With r2SCAN, we obtain for a Zn atom (bonded to 4 O; 2.24 Å from the defect) at an O vacancy (charge +2; the missing O was bonded to 1 In and 3 Zn; nearest metals Zn at 1.6 Å, Zn at 2.2 Å, Zn at 2.2 Å, In at 3.2 Å and In at 3.3 Å) in amorphous InZnO_x (In/Zn = 1/2) (remark: such values missed their lab check; a learned potential made the glass; includes a lasting rearrangement of the glass) a zinc-67 quadrupolar coupling C_Q of 27.2 MHz and an EFG asymmetry parameter η of 0.11.
With DD-RSH-CAM, we obtain for $\mathrm{K_{Mg}}$ in cubic MgZn$_7$Se$_8$ (space group No. 216) (alloy with an ordered atomic arrangement) (remark: this method missed its lab check) a lowest stable net charge of -1 e.
With r²SCAN ΔSCF on r²SCAN+rVV10 geometries, we obtain for a Cl atom (bonded to Ti of the surface) of reacted MoO2Cl2 (split into ClMoO2 (on O and Ti) and Cl (on Ti)) on bare rutile-phase TiO$_2$ (110) substrate (coverage = 0.87/nm2) (remark: not checked against measurements; other products may be lower) a Cl 2p3/2 XPS chemical shift referenced to the Cl atom bonded to Mo in the free MoO$_2$Cl$_2$ molecule of -2.62 eV, an initial-state contribution to the Cl 2p3/2 core-level shift relative to Cl bonded to Mo in gas-phase MoO$_2$Cl$_2$ of -0.96 eV and a screening contribution to the Cl 2p3/2 binding energy shift with respect to Cl bound to Mo in gaseous MoO$_2$Cl$_2$ of -1.66 eV.
With HSE06 ΔSCF on r²SCAN+rVV10 geometries, we obtain for a surface O atom (bonded to 2 Al, and to Al of the adsorbate; level with the adsorbate-free surface's top heavy atom) beside the adsorbed product of the step O-H* + AlBr3 → O-AlBr2* + HBr on hydroxylated α-Al2O3(0001), with 15.3 bridging OH per nm² (coverage 0.73 per nm²) (remark: its lab check passed, but had no case like this; the product may have lower forms) an E$_B$(O 1s) (adsorbate-free surface E$_{vac}$ = 0, calibrated to one experimental line) of 534.02 eV and an O 1s chemical shift referenced to the substrate's own O 1s line of -0.13 eV.
With HSE06, we obtain for (N$_2$)_i in a-GaZnO (Ga:Zn = 1:2) (average over sites adjacent to voids) (remark: a learned potential made the glass; not checked against measurements; a lower hop is often missed; one hop doesn't show how mobile it is) a smallest site-to-site hopping barrier of N$_2$ (one hop, charge 0) of 1.62 eV.
With HISS, we obtain for $\mathrm{Zr_{Si}}$-$\mathrm{S_{O}}$ in quartz (SiO$_2$) (space group No. 154) (spin magnetic moments of 0 and 1 μB in charge states 0 and -1, respectively) (remark: this method missed its lab check) an acceptor ionization energy (1-/0) of 7.76 eV and a transition level ε(1-/0) measured down from the CBM of 1.21 eV.
Calculations on the aqueous oxidation of the Si-H bond of SiF$_3$-H by H$_2$O$_2$ with F⁻ (+3 explicit H2O, [preassociated etchant] = 1 M, stepwise oxidation) with ωB97M-V/C-PCM//B3LYP-D4 (remark: this method missed its lab check) yield a free energy of activation ΔG$_{act}$ (25 °C, max. rise from reactants or any prior minimum, even off-path) of 73.6 kJ/mol and a log10(k$_{Eyring}$/s⁻¹) per bond at 25 °C with 1 mol/L pre-associated etchant of -0.1.
With ωB97M-V/SMD//B3LYP-D4 with no outer waters, we obtain for aqueous [Hf(H3SiO4)(OH)2(H2O)3]⁺ (distorted octahedral, singlet, ligand bound by 1 O, protonated at O ×3; ligand, in any protonation state: silicate) a Hf IAO atomic charge of 1.76 e, a partial charge of the coordinated H$_3$SiO$_4$ group in the intrinsic atomic orbital basis of -0.46 e, an average intrinsic atomic orbital (IAO) charge per OH ligand of -0.43 e, an average IAO charge per water ligand of 0.19 e and a most positive H atomic charge (IAO) of 0.449 e.